Calculated properties

With r²SCAN+rVV10, we obtain for a sheet of ReOsO6 (ε_biax = +3.2% in plane) a net moment of 0.15 μB/atom.